Computed values

DFT (r2SCAN) run on YSc2In3N6 in P4mm, tetragonal, neutral Sc antisite on the In site (Sc_In) (site 1 of 3), 48 atoms per supercell, pure elements as reference finished: formation energy = -4.43 eV